Simulation summary

Formula & Case & Theory & Remark & Quadrupole coupling C_Q of ¹⁷O [MHz] \\
\hline
amorphous InGaZnO₄ & O atom (bonded to 1 In and 2 Ga; 3.50 Å from the defect) at interstitial H (charge +1; as a hydroxyl; nearest metals Ga at 2.4 Å, Zn at 2.6 Å, Ga at 2.6 Å, Ga at 3.1 Å and Zn at 3.1 Å) & HSE06 on r²SCAN geometries & such values missed their lab check; a learned potential made the glass & 5.44 \\